Computed values

With r2SCAN, harmonic, we obtain for orthorhombic Ga4CuCa (Cmcm) (element: Ga) an RMS displacement of Ga along one axis at 298 K (r2SCAN) of 0.112 Å.